YbCN2 (R-3m), (10-17) surface / DFT (r2SCAN) (remark: perhaps lowered by a distortion) / surface energy per unit area: 1.27 J/m²
K2MgSn (Cmcm) / DFT (r2SCAN) / density: 2.46 g/cm³ / energy of cohesion: 1.90 eV/atom
BaTi(PO4)2 (#12) / r2SCAN+rVV10 / calculated E_gap: 3.18 eV [observed: BaTi(PO4)2 (phase not stated): band gap = 3.8 eV (298 K)]
BaTi30Mo6N39 (#8) / DFT (r2SCAN) / net spin moment: 0.00 Bohr magnetons per atom